DFT results

Formula  Space group  System  Theory  Remark  Isotropic ³¹P hyperfine coupling a [MHz]  Axial ³¹P hyperfine coupling b (A∥ = a + 2b) [MHz]
GaP  -  chromium substitutional on gallium, charge 0, spin 3/2, about C3v symmetry, nucleus: P with 4 Ga at 2.35 to 2.36 Å, 5.9 Å from the atom with the most spin, mean of 3 alike  PBEsol on HSE06 geometries  the isotropic part lacks core polarization; in a test radical the isotropic part was over 25% off the all-electron value  10.6  0.63
zinc-blende InP  F-43m  Mg on In's site next to P on In's site, charge 0, spin 1/2, about C1 symmetry, nucleus: P with 1 P at 2.27 Å and 3 In at 2.61 to 2.68 Å, 4.0 Å from the atom with the most spin  r2SCAN on HSE06 geometries  the isotropic part lacks core polarization  97.2  16.8